Computed values

When ordered PtS1.25Se0.75 in Cm is calculated with revPBE, the directionally averaged hole effective mass (harmonic mean) is 0.821 m₀.
When K2NiF4-type strontium orthostannate in I4/mmm (+1.6% equibiaxial strain in (110), other strain components zero) is calculated with DFT (PBEsol), the E_strained − E_unstrained is 6.176 meV per atom and the ⟨σ∥⟩ (tension positive) is 4.314 GPa.
We ran DFT (PBEsol) on V2Re3CoGa2 in R3m and found that its ΔEf is -0.11 eV atom⁻¹.
Experiment gives TiO2 (TiO2(B)) a band gap of 3.0 eV (n-type). We ran PBE0 on TiO2 in P3221 (+1.6% biaxial strain in the (0001) plane) and found that its calculated bandgap is 5.57 eV.
We ran PBE+U on Co2GaO4 in I4_1/amd and found that its ΔEf is -1.62 eV atom⁻¹.
When Cd2Ti2P3Cl3 in C2/m (external pressure of 1.5 GPa) is calculated with PBE+D3(BJ), the distance from phosphorus to the furthest atom in its first coordination sphere is 2.655 Å and the change in cell volume is -3.728 %.
We ran PBE0 on TiSi2C3 in P3m1 (-4.5% biaxial strain in the (0001) plane) and found that its calculated direct band gap is 2.517 eV.
We ran DFT (PBEsol) on HfTiWN3 in P3m1 (remark: doubtful: it includes the strain energy of another functional's geometry) and found that its ΔEf is -1.50 eV atom⁻¹.
We ran PET-OMAD-S (machine-learned potential) on GeSi2O6 in C2 and found that its volume is 13.1 A^3/atom.
We ran DFT (PBEsol) on GaAlO3 in R32 (remark: without LO-TO splitting) and found that its maximum zone-center phonon frequency (no LO-TO splitting) is 700 cm⁻¹.
We ran revPBE on Pb2AsTaO6 in Amm2 (uniaxial strain ∥ [001]: -2%) and found that its calculated direct band gap is 1.378 eV.
When InB5N3P3 in Amm2 is calculated with r2SCAN+rVV10, the directionally averaged hole effective mass (harmonic mean) is 0.193 m₀.
When BiSbTe3 in R3m is calculated with PBE+D3(BJ), the ΔEf is -0.18 eV atom⁻¹.
When InGa2P3 in I-4m2 is calculated with DFT (PBEsol), the bulk modulus B0 is 78 GPa.
We ran MACE-MPA-0 (machine-learned potential) on Y2SiGeO7 in Cm and found that its volume is 14.0 A^3/atom.
When ordered Ga0.5Al0.5Sb in Cm is calculated with DFT-LDA, the ΔEf is -0.16 eV atom⁻¹.